DFT results

Within DFT (PBEsol), Pt diffusion along the Σ5 (210)[001] symmetric tilt grain boundary in fcc Rh (remark: the same calculation in r2SCAN missed its lab check) is found to have an activation energy including any defect formation (along [001]) of 2.56 eV, an activation energy including any defect formation (along [1-20]) of 2.79 eV, an activation energy in the easiest direction minus the bulk's of -1.42 eV and an activation energy in the easiest direction minus the bulk's, plus the segregation energy of -1.71 eV.

A Co atom (in C5H5Co; bonded to 5 C, and to 3 Pt of the surface) of the adsorbed product of the step Co(C5H5)(CO)* → Co(C5H5)* + CO* (earlier: CoCp(CO)2 dissociates at its bond to CO) on bare Pt(111) (coverage 0.94 per nm²) was studied in r2SCAN on r2SCAN+rVV10 geometries (remark: the program warned about the relaxation's electronic state; the product may have lower forms), where its Bader charge of Co (ground state) equals 0.63 e, its Bader charge of Co (with the core hole, counting its charge) equals 0.46 e and its adsorbate's gain of Bader electrons with the core hole (which overstates the charge transfer) equals 1.11.

Within ωB97M-V//PBE0-D3(BJ), the gas-phase reaction SnCl2(NCMe) → SnCl2 + MeCN (NCMe: acetonitrile) (remark: not checked against measurements) is found to have a Gibbs energy of reaction at 298 K and 1 bar of 19 kJ/mol, a Gibbs energy of reaction at 500 K and 1 bar of -10 kJ/mol and a Gibbs energy of reaction at 700 K and 1 bar of -39 kJ/mol.

one In atom on free-standing pristine graphene sheet under 4% biaxial tension was studied in rev-vdW-DF2 on r2SCAN+rVV10 geometries (remark: not checked against measurements), where its barrier to pass through the sheet from where it lands equals 10.56 eV.